With B3PW91, we obtain for w-BN (P63mc) (-0.75% biaxial strain in the (0001) plane) a calculated band gap of 6.97 eV. Experimentally, unstrained BN (hexagonal, P63/mmc) has a band gap of 6.4 eV (approximate).
With PBE+U, we obtain for O8TlV4 (P1, no. 1) a net moment of 0.00 μB per atom.
With PBEsol, we obtain for olivine-type CdLiO4P (-2.25% uniaxial strain along [100]) an energy relative to the unstrained cell of 1.627 meV/atom and a uniaxial stress, positive in tension of -1.786 GPa.
With PET-OMat-S (machine-learned potential), we obtain for V3Cr3Ga2 (Pmm2) a bulk modulus of 163 GPa.